Task: estimate the MACE-MPA-0 (machine-learned potential) result for Ti2V2Si3Pd in Pm, monoclinic (uniaxial strain ε = +2% along [001]).
Answer: energy relative to the unstrained structure 1.489 meV atom⁻¹ and axial stress under uniaxial loading (tensile positive) 1.636 GPa

Q: What does PET-OMat-S (machine-learned potential) give for γ-phosphorus(V) nitride (biaxially strained by -1.2% in the (001) plane)?
A: The energy relative to the unstrained structure is 4.759 meV atom⁻¹ and the mean in-plane stress (negative in compression) is -6.487 GPa.

Q: What does MACE-MPA-0 (machine-learned potential) give for L12 ZrIr3 in Pm-3m (+1% biaxial strain in the (001) plane, other dimensions held)?
A: The energy relative to the unstrained structure is 5.960 meV atom⁻¹ and the mean in-plane stress (negative in compression) is 5.862 GPa.

Q: What does GFN1-xTB (tight binding) give for graphite (carbon) in P63/mmc, hexagonal (-2.4% biaxial (0001) strain at constant perpendicular cell length)?
A: The energy relative to the unstrained structure is 49.64 meV atom⁻¹ and the mean in-plane stress (negative in compression) is -41.06 GPa.

Q: What does non-SCC DFTB (tight binding) give for SiO2 (silicon(IV) oxide) in I4/mmm, tetragonal (biaxially strained by +0.5% in the (001) plane)?
A: The energy relative to the unstrained structure is 0.463 meV atom⁻¹ and the mean in-plane stress (negative in compression) is 0.892 GPa.

Q: What does PET-OMAD-S (machine-learned potential) give for defect chalcopyrite cadmium indium selenide in I-4, tetragonal (biaxially strained by +2.4% in the (100) plane)?
A: The energy relative to the unstrained structure is 3.597 meV atom⁻¹ and the mean in-plane stress (negative in compression) is 0.814 GPa.

Task: estimate the SevenNet-0 (machine-learned potential) result for CsRbGe2Cl6 in Pm, monoclinic (uniaxial strain ε = -1.6% along [100]).
Answer: energy relative to the unstrained structure 0.350 meV atom⁻¹ and axial stress under uniaxial loading (tensile positive) -0.190 GPa

Task: estimate the non-SCC DFTB (tight binding) result for 2H-SiC in P63mc (-0.5% uniaxial strain along [0001]).
Answer: energy relative to the unstrained structure 0.425 meV atom⁻¹ and axial stress under uniaxial loading (tensile positive) -2.609 GPa

Q: What does optB88-vdW give for Mg3ZnO4 in R-3m, rhombohedral (biaxially strained by -2.25% in the (10-10) plane)?
A: The energy relative to the unstrained structure is 10.78 meV atom⁻¹ and the mean in-plane stress (negative in compression) is -8.505 GPa.

Q: What does PET-OMat-S+D3(BJ) (machine-learned potential) give for Ga5Al3Se8 in P3m1, trigonal (biaxially strained by +2% in the (0001) plane)?
A: The energy relative to the unstrained structure is 6.584 meV atom⁻¹ and the mean in-plane stress (negative in compression) is 2.083 GPa.

Q: What does MACE-MPA-0 (machine-learned potential) give for CoNiTi2O6 in R3, rhombohedral (uniaxial strain ε = +1.5% along [0001])?
A: The energy relative to the unstrained structure is 1.558 meV atom⁻¹ and the axial stress under uniaxial loading (tensile positive) is 3.216 GPa.

Q: What does rigid-ion Morse (force field) give for Ba3ZrTi2O9 in Pmm2 (+3.6% biaxial strain in the (001) plane) (remark: doubtful)?
A: The energy relative to the unstrained structure is 30.21 meV atom⁻¹ and the mean in-plane stress (negative in compression) is 9.239 GPa.

Task: estimate the MACE-MPA-0 (machine-learned potential) result for MoGe in P213, cubic (biaxially strained by +2% in the (001) plane).
Answer: energy relative to the unstrained structure 7.558 meV atom⁻¹ and mean in-plane stress (negative in compression) 3.973 GPa

Q: What does PET-MAD-S 1.6 (machine-learned potential) give for SnSiC2 in P3m1, trigonal (+3% [1-100] uniaxial strain, lateral dimensions fixed)?
A: The energy relative to the unstrained structure is 11.87 meV atom⁻¹ and the axial stress under uniaxial loading (tensile positive) is 9.364 GPa.

Q: What does Stillinger-Weber (force field) give for Cd2SeS in P-4m2, tetragonal (uniaxial strain ε = +2% along [100])?
A: The energy relative to the unstrained structure is 2.914 meV atom⁻¹ and the axial stress under uniaxial loading (tensile positive) is 1.738 GPa.

Q: What does PET-MAD-S 1.6 (machine-learned potential) give for In2GaAlP4 in I-4, tetragonal (biaxially strained by -1% in the (100) plane)?
A: The energy relative to the unstrained structure is 1.307 meV atom⁻¹ and the mean in-plane stress (negative in compression) is -0.984 GPa.

Task: estimate the PET-MAD-S 1.6 (machine-learned potential) result for Li6PAs in P-6m2, hexagonal (biaxially strained by +1.5% in the (10-10) plane).
Answer: energy relative to the unstrained structure 2.075 meV atom⁻¹ and mean in-plane stress (negative in compression) 1.414 GPa

Q: What does PET-MAD-S 1.6+D3(BJ) (machine-learned potential) give for a sheet of GeAsSe (+1% biaxial strain in its plane)?
A: The energy relative to the unstrained structure is 1.443 meV atom⁻¹ and the mean in-plane stress (σxx + σyy)/2 (negative in compression) is 0.532 N/m.

Task: estimate the rev-vdW-DF2 result for WMoTe4 in Cm, monoclinic (uniaxial strain ε = +1.6% along [010]).
Answer: energy relative to the unstrained structure 2.221 meV atom⁻¹ and axial stress under uniaxial loading (tensile positive) 1.734 GPa

Task: estimate the MACE-MPA-0+D3(BJ) (machine-learned potential) result for Hf4S7Se in P3m1, trigonal (-2.25% biaxial (0001) strain at constant perpendicular cell length).
Answer: energy relative to the unstrained structure 13.15 meV atom⁻¹ and mean in-plane stress (negative in compression) -4.508 GPa

Task: estimate the GFN1-xTB (tight binding) result for a two-dimensional structure of W2MoS3Se3 (in-plane uniaxial ε = +3.6%, ⊥ shortest lattice translation, other dimensions kept constant).
Answer: energy relative to the unstrained structure 11.50 meV atom⁻¹ and uniaxial stress as force per unit width (positive for tension) 3.195 N/m

Q: What does GGA-PBE give for NaLiTaNbO6 in R3, rhombohedral (uniaxial strain ε = +1.2% along [0001])?
A: The energy relative to the unstrained structure is 0.010 meV atom⁻¹ and the axial stress under uniaxial loading (tensile positive) is 0.367 GPa.

Q: What does PET-OMAD-S (machine-learned potential) give for K2S3 (dipotassium trisulfide) in Cmc21, orthorhombic (biaxially strained by +1.5% in the (001) plane)?
A: The energy relative to the unstrained structure is 1.232 meV atom⁻¹ and the mean in-plane stress (negative in compression) is 0.521 GPa.

Task: estimate the GGA-PBE result for w-boron nitride (biaxially strained by -1.5% in the (0001) plane).
Answer: energy relative to the unstrained structure 9.408 meV atom⁻¹ and mean in-plane stress (negative in compression) -16.88 GPa

Q: What does Vashishta (force field) give for InP (indium monophosphide) (biaxially strained by -1.2% in the (110) plane)?
A: The energy relative to the unstrained structure is 2.817 meV atom⁻¹ and the mean in-plane stress (negative in compression) is -1.488 GPa.

Q: What does GGA-PBEsol give for Hf3NbO8 in Pm-3m, cubic (biaxially strained by +1.5% in the (001) plane)?
A: The energy relative to the unstrained structure is 8.522 meV atom⁻¹ and the mean in-plane stress (negative in compression) is 8.971 GPa.

Q: What does GGA-PBE give for Pb2SSe in P4/mmm (-1.2% biaxial strain in the (001) plane)?
A: The energy relative to the unstrained structure is 3.587 meV atom⁻¹ and the mean in-plane stress (negative in compression) is -1.684 GPa.

Q: What does SevenNet-0 (machine-learned potential) give for rock-salt CrN in Fm-3m (-3% uniaxial strain along [111], other dimensions held) (remark: not the ground state)?
A: The energy relative to the unstrained structure is 2.078 meV atom⁻¹ and the axial stress under uniaxial loading (tensile positive) is -1.740 GPa.

Task: estimate the GGA-PBE result for a two-dimensional structure of CdBr2 (cadmium dibromide) (biaxially strained in plane by -0.75%).
Answer: energy relative to the unstrained structure 0.759 meV atom⁻¹ and mean in-plane stress (σxx + σyy)/2 (negative in compression) -0.277 N/m

Q: What does CHGNet 0.3.0 (machine-learned potential) give for a two-dimensional structure of NbWS2Se2 (biaxially strained in plane by +4.5%)?
A: The energy relative to the unstrained structure is 38.18 meV atom⁻¹ and the mean in-plane stress (σxx + σyy)/2 (negative in compression) is 4.062 N/m.

Q: What does MACE-MPA-0 (machine-learned potential) give for Ca2SnSb in Amm2, orthorhombic (biaxially strained by +2.4% in the (010) plane)?
A: The energy relative to the unstrained structure is 7.292 meV atom⁻¹ and the mean in-plane stress (negative in compression) is 1.527 GPa.

Q: What does GGA-PBE give for Cd4SnSiO8 in I-4, tetragonal (uniaxial strain ε = +1.5% along [001])?
A: The energy relative to the unstrained structure is 0.510 meV atom⁻¹ and the axial stress under uniaxial loading (tensile positive) is 0.738 GPa.